Computed values

r2SCAN+U predicts that the GeMo$_2$O$_5$(110) surface [C2/c] has a surface energy of 1.29 J m⁻².
r²SCAN predicts that the CaPd$_9$Hg$_2$(02-21) surface [R-3m] has a surface energy of 1.13 J m⁻².